Computed values

Pt3Zn7 in #12 was studied in r2SCAN, where its N(EF) with SOC equals 0.30 per eV per atom and its cohesion energy calculated with SO coupling equals 3.00 eV per atom.